Computed values

Calculations on the reaction CH3* + H* → CH4(g) (recombinative desorption) at the two atoms of one dimer (Ga-CH3 and As-H) on otherwise clean GaAs(001)-c(4×4)α (the dimer is the middle one of its block, 1.28 nm² cell) with r2SCAN+rVV10 (remark: the surface rearranged as it relaxed) yield a zero-point correction to the activation barrier of -0.07 eV and a zero-point correction to the reaction energy (to the separated products) of 0.03 eV.

With LAK on r2SCAN geometries, we obtain for an In atom (bonded to 6 O; 3.42 Å from the defect) at interstitial H (charge -1; as H on metal; nearest metals Ga at 1.6 Å, Ga at 1.6 Å, Ga at 2.5 Å, Ga at 3.1 Å and Ga at 3.3 Å) in amorphous mixed oxide of indium, gallium and zinc in the atomic proportions 1:4:1 (remark: such values missed their lab check, which had only other elements; a learned potential made the glass; usually not the lowest form at this charge; includes a lasting rearrangement of the glass) a quadrupole coupling C_Q of ¹¹⁵In of 234 MHz.

With r2SCAN ΔSCF, we obtain for an antimony–indium defect pair (Sb_Ge–In_Ge) in diamond-cubic germanium (at the measured lattice, charge 0, atom: Ge with 3 Ge at 2.42 to 2.43 Å and 1 In at 2.54 Å, 2.5 Å from the defect) (remark: such values missed their lab check; one k-point can split like atoms by about 0.3 eV) a core-level Ge 2p binding-energy shift (relative to the perfect crystal) of -0.38 eV, an initial-state part of the Ge 2p shift (relative to the perfect crystal) of -0.35 eV and a final-state (screening) part of the Ge 2p shift (relative to the perfect crystal) of -0.03 eV.

Calculations on an O atom (bonded to 3 Ga at 1.87 to 1.93 Å) (the lower in coupling of 2 such) in amorphous Ga-Zn oxide (Ga:Zn = 2:1) (defect-free, quenched sample 6) with LAK on r2SCAN geometries (remark: such values missed their lab check; a learned potential made the glass) yield a quadrupole coupling C_Q of ¹⁷O of 5.50 MHz.

Calculations on a sulfur atom occupying an oxygen lattice site (S_O) in HZO (HfZrO4) (#7) (O position, neighbour shell 2 Hf + 2 Zr averaging 2.19 Å, spin moment 0 μB at q = +4, 1 μB at q = +3, metastable at q = +3) with r2SCAN + one-dimensional multiphonon theory with HSE06 coupling (remark: it has rearranged away from the named sites; one charge is never the lowest (negative U); the carrier changes its orbital on the way; one vibration describes it poorly; from an extrapolated curve; near or past the s-wave limit, so it only shows fast capture; such values missed their lab check badly, and real capture can be far faster) yield a direct multiphonon capture cross-section at 300 K (electron capture at charge +4) of 5.9e-12 cm².

Calculations on C on O's site near the interface of amorphous Al2O3 on β-Ga2O3(-201) (0.8 Å into the β-Ga2O3 from interface 1) with HSE06 (remark: one site in one model; one charge is only metastable; this method missed its lab check) yield a transition level above valence band of β-Ga2O3 (-1/-2) of 5.07 eV.

Calculations on the reaction CH2C(O)CHC(CH)O* → CH2C(O)CHC(C)O* + H* on Rh(100) with rev-vdW-DF2 yield a C-H distance in the transition state (breaking bond) of 1.42 Å, a magnitude of the transition state's imaginary frequency (rigid slab) of 385 cm-1, a net Bader charge on the adsorbate in the transition state of -0.90 e and a zero-point correction to the forward barrier of -0.14 eV.

With r2SCAN, we obtain for an O atom (bonded to 2 Ga and 1 Zn; 3.03 Å from the defect) at an O vacancy with one H 2.2 Å away (charge -1; as H on metal; the missing O was bonded to 1 In, 1 Ga and 1 Zn; the metals nearest to the vacant site are In at 1.6 Å, Ga at 1.7 Å, Zn at 2.5 Å, Zn at 2.7 Å and Ga at 3.7 Å) in InGaZnO4 in the amorphous state (remark: not checked against measurements; a learned potential made the glass; metals trap two of the electrons, and in HSE06 such forms are almost never as stable as charge +1; without the cell's charged background, about 0.2 eV higher per unit of positive charge; with the core hole its sign may differ) an initial-state O 1s binding-energy shift (relative to its element's mean in the defect-free film) of -0.09 eV and an initial-state O 1s binding-energy shift (relative to the same atom without the defect) of -0.08 eV.

With optB88-vdW//rev-vdW-DF2, we obtain for SiHCl3 adsorbed at 5.7 Cl nm⁻² precoverage on the Ni-terminated δ-Ni2Si(100) surface (axes b<a<c) (surface cell area 1.05 nm²) (remark: the same calculation in rev-vdW-DF2 missed its lab check on clean surfaces) an adsorption energy (negative if bound) of -0.93 eV.

With CCSD(T)//ωB97X-D3(BJ), we obtain for the gas-phase dissociative electron attachment e⁻ + SnCl2(OEt) → SnCl2⁻ + OEt (remark: not checked against measurements; a structure keeps a stray imaginary mode) a thermochemical threshold energy at 0 K of -0.20 eV.

With PBEsol, we obtain for non-polar orthorhombic (Pbcn) HfO2 with Tm on 6.25% of the cation sites and compensating vacancies on 1.56% of the O sites (stress-free, one quasi-random Hf30Tm2O63 cell) (remark: not checked against measurements) a shortest edge of the pseudocubic cell of 4.943 Å, a middle edge of the pseudocubic cell of 5.206 Å and a longest edge of the pseudocubic cell of 5.680 Å.

With r2SCAN + T-matrix and Boltzmann transport, we obtain for a copper interstitial (Cu_i) in zinc-blende aluminum antimonide (1×10²⁰ cm⁻³ of defects in the +1 charge state, neglecting phonon-carrier scattering) (remark: this method missed its lab check on dopants that give free carriers; the defect's scattering is probably a little low) a mean phonon-defect scattering rate (0.5 THz) of 0.030 ns⁻¹, a mean phonon-defect scattering rate (1 THz) of 0.81 ns⁻¹, a mean phonon-defect scattering rate (1.5 THz) of 28 ns⁻¹, a mean phonon-defect scattering rate (2 THz) of 31 ns⁻¹ and a mean phonon-defect scattering rate (3 THz) of 45 ns⁻¹.

With r2SCAN+rVV10 + SOC, we obtain for Al_W with an adjacent S vacancy in freestanding single-layer 2H-WS2 (remark: such values missed their lab check) a transition level above valence band (-1/-2) of 2.09 eV, a transition level below conduction band (-1/-2) of -0.38 eV and a transition level relative to the vacuum level (-1/-2) of -3.63 eV.

With DD-PBE0 on r2SCAN geometries, we obtain for an Bi atom dissolved interstitially in amorphous La2O3 (ensemble mean over amorphous models, lowest-energy site in each) (remark: not checked against measurements; a learned potential made the glass; this method may prefer other sites; charge or spin leaves the guest in some cells; a charge between them is left out, as it didn't stay on the guest) a transition level above valence band (+5/+3) of 1.30 eV.

Calculations on Mo(C6H6)2* → Mo(C6H6)* + C6H6* on NH-precovered Mo(110) (9.1 NH/nm²) (surface cell area 1.75 nm²) with harmonic transition-state theory on r2SCAN+rVV10//rev-vdW-DF2 (remark: the same calculation in rev-vdW-DF2 missed its lab check on clean surfaces' barriers; the layer has a lower arrangement that the search missed; the barrier may be too high, as the path starts above the reactants' lowest state; the saddle has no imaginary mode on a rigid slab; any barrier to entering the layer is left out; DFT didn't follow the whole path; may be too fast, as any rise to the separated fragments isn't counted) yield a log10 of the reaction probability per collision from the gas (300 °C, if the layer doesn't block it) of -0.3.

Calculations on a hydrogen–zinc defect pair (H_i–Zn_Al) in alpha-alumina (#167) (charge +2, spin 1, about C1 symmetry, nucleus: Zn with 3 O at 1.86 to 1.89 Å, part of the defect, 3.12 Å from the atom with the most spin) with HSE06 yield a quadrupole coupling eQVzz/h of ⁶⁷Zn of 46.1 MHz, a field-gradient asymmetry η of 0.18, a net spin on the atom (in its Voronoi cell) of -0.001 electrons, a net p spin on the atom (in its PAW sphere) of -0.001 electrons and a net d spin on the atom (in its PAW sphere) of 0.001 electrons.

Calculations on a Ga atom (bonded to 4 O; 2.33 Å from the defect) at an O vacancy holding one H (charge +1; as H on metal; the missing O was bonded to 2 Ga and 1 Zn; nearest metals Ga at 1.7 Å, Zn at 2.0 Å, Ga at 2.5 Å, Ga at 2.8 Å and Ga at 3.2 Å) in amorphous Ga-Zn oxide (Ga:Zn = 5:1) with r2SCAN (remark: such values missed their lab check; a learned potential made the glass) yield a quadrupole coupling C_Q of ⁷¹Ga of 26.1 MHz and a field-gradient asymmetry η of 0.76.

Calculations on an O atom (bonded to 4 Zn; 2.88 Å from the defect) at an O vacancy holding two H (charge 0; as two H on metals; the missing O was bonded to 1 Ga and 3 Zn; nearest metals Ga at 1.8 Å, Zn at 2.0 Å, Zn at 2.7 Å, Zn at 2.8 Å and Zn at 3.1 Å) in a-GaZnO (Ga:Zn = 1:5) with LAK on r2SCAN geometries (remark: such values missed their lab check; a learned potential made the glass) yield a quadrupole coupling C_Q of ¹⁷O of -2.89 MHz.

Calculations on a Cl atom (bonded to Si) of intact adsorbed SiMeCl3 on bare Ru(0001) surface (adsorption density 0.99 nm⁻²) with PBEsol ΔSCF on r2SCAN+rVV10 geometries (remark: not checked against measurements; at best metastable, as a reacted form is lower; the hole is probably overscreened in this small cell; a charge-transfer final state, so the main line may lie higher) yield a core-level Cl 2p3/2 binding-energy shift (relative to Cl bonded to Si in gaseous SiMeCl3, after adding the adsorbate-free surface's work function) of -0.60 eV.

With HSE06, we obtain for a carbon self-interstitial (C_i) in 3C-silicon carbide (overall spin moment 1 μB when the defect charge is +1, 2 μB when it is 0) (remark: the spin is unsure; such values missed their lab check) an emission width at 0 K (hole capture at charge 0) of 0.45 eV.

Calculations on the reaction La-O + H2 → La-H + H-O of one molecule with one La-O bond in La2Si2O7 in the amorphous state (attack at the La of one LaO8 unit, on a typical 2.43 Å bond whose leaving O is linked to 1 Si and 2 La at 108° and 157° to it) with PBE0-D3(BJ) on r2SCAN+rVV10 geometries (remark: not checked against measurements; a learned potential made the glass; the search is unsure in glasses with a metal) yield an energy of the molecule beside the bond before it reacts (relative to the free gas and the empty glass) of 0.16 eV.

With HISS, we obtain for Si on Ga's site with added H near the interface of Al2O3 on cation-terminated In0.5Ga0.5As(001) (3.7 Å into the In0.5Ga0.5As from interface 1, the upper cation-terminated (001) face of In0.5Ga0.5As against Al2O3) (remark: one site in one model; not checked against measurements) a binding energy (positive if bound) relative to a free H atom (charge +1 before and after) of 0.95 eV and a binding energy (positive if bound) relative to a free H atom (Fermi level at the CBM of In0.5Ga0.5As) of 1.66 eV.

With BEEF-vdW on rescaled rev-vdW-DF2 geometries, we obtain for Sb at one Ti site 4.2 Å deep in the TiN(100) slab (remark: the same calculation in rev-vdW-DF2 missed its lab check on pure metals) a substitution energy (Sb taken from gaseous SbH3 minus 3/2 H2, Ti returned to solid Ti) of 6.53 eV.

Calculations on the gas-phase reaction Ru(EtCp)(dmpd) + Si(NH2)4 → Ru(dmpd)(NH2) + Si(NH2)3(cyclo[C(CH2CH3)CHCHCHCH]) (second reactant: a molecular model of an amino group; surface modeled: silicon nitride; dmpd: 2,4-dimethylpentadienyl) with PBE0-D3(BJ)//ωB97X-D3(BJ) (remark: not checked against measurements; another of the model's groups binds in the highest saddle, which may lie too low; a lower saddle may exist) yield a transition-state enthalpy at 298 K (relative to the separated reactants, singlet path, step 2 of 2) of 213.5 kJ/mol.

With r2SCAN+rVV10, we obtain for a C atom (bonded to 3 H and C; C-C 1.52 Å) of intact adsorbed AlEt3 on bare W(110) surface (adsorption density 0.88 nm⁻²) (remark: at best metastable, as a reacted form is lower) a shortest bond length C-H of 1.09 Å, a longest bond length C-H of 1.12 Å and a height above the adsorbate-free surface's top heavy atom of 2.9 Å.

With r2SCAN-D4//ωB97X-D3(BJ), we obtain for the reactant complex of the gas-phase abstraction Hf(N(CH3)2)3Cp + OH → Hf(CH3NCH2)(N(CH3)2)2Cp + H2O (doublet) (remark: not checked against measurements) an enthalpy at 298 K relative to the separated reactants of -238.4 kJ/mol.

Calculations on Ta substituting for Co at the coincidence interface of Si-terminated CoSi2(111) with two sheets of graphene (1 solute per 1.10 nm², 3:7 surface-cell coincidence, twist 10.9°, graphene strain 0.1% and 0.1%) with rev-vdW-DF2 (remark: the same calculation in r2SCAN missed its lab check; an idealized interface, with no sites tried inside the graphene; a lower, rearranged form isn't counted) yield a Rice-Wang change in the work of separation per solute atom (negative if embrittling) (solute on the CoSi2 fracture surface) of -0.01 eV.

Calculations on gaseous Ru(C4H6)(CO)3 (name: (butadiene)tricarbonylruthenium) with binary-encounter-Bethe (BEB) theory on G0W0 levels//ωB97X-D3(BJ) (remark: not checked against measurements) yield a total electron-impact ionization cross section at 70 eV of 25.3 Å², a total electron-impact ionization cross section at 100 eV of 25.0 Å², a total electron-impact ionization cross section at 200 eV of 20.5 Å², a total electron-impact ionization cross section at 500 eV of 12.4 Å² and a total electron-impact ionization cross section at 1000 eV of 7.59 Å².

With r2SCAN on r2SCAN+rVV10 geometries, we obtain for reacted NF3 (split into NO (with O from the slab, on O) and 3 × F (on Hf)) on OH-terminated m-HfO2(001) (7.6 bridging OH nm⁻²) (adsorption density 0.95 nm⁻²) (remark: other products may be lower) a shift of the vacuum level by the adsorbate (relative to the adsorbate-free surface) of 0.05 eV.

With PBEsol ΔSCF on r2SCAN+rVV10 geometries, we obtain for a surface O atom (bonded to Si; accepting 3 H bonds from N; level with the adsorbate-free surface's top heavy atom) beside reacted Ta(NtBu)(NEt2)3 (turned into C16H40N4Ta (with H from the slab, with no bond to the surface)) on β-Si3N4(0001) termination carrying 6.0 OH + 6.0 NH per nm² (adsorption density 0.67 nm⁻²) (remark: its lab check passed, but had no case like this; the surface is metastable, as it has a lower form; other products may be lower) a core-level O 1s binding energy (from the vacuum level of the adsorbate-free surface, calibrated to one measured line) of 535.21 eV.

Calculations on an O atom (bonded to 3 Ga; 2.54 Å from the defect) at interstitial H (charge -1; as H on metal; nearest metals Ga at 1.6 Å, In at 2.1 Å, Ga at 3.0 Å, Ga at 3.0 Å and Ga at 3.3 Å) in a-InGaO (In:Ga = 1:5) with r2SCAN (remark: such values missed their lab check; a learned potential made the glass; usually not the lowest form at this charge) yield a quadrupole coupling C_Q of ¹⁷O of 5.87 MHz and a field-gradient asymmetry η of 0.24.

With r2SCAN, we obtain for an O atom (bonded to 1 In, 1 Ga and 1 Zn; 2.66 Å from the defect) at an O vacancy (charge +2; the missing O was bonded to 2 In and 1 Zn; nearest metals In at 2.3 Å, Zn at 2.4 Å, In at 2.6 Å, Zn at 2.9 Å and In at 3.1 Å) in amorphous In-Ga-Zn oxide (In:Ga:Zn = 4:1:1) (remark: such values missed their lab check; a learned potential made the glass) a quadrupole coupling C_Q of ¹⁷O of 5.11 MHz and a field-gradient asymmetry η of 0.47.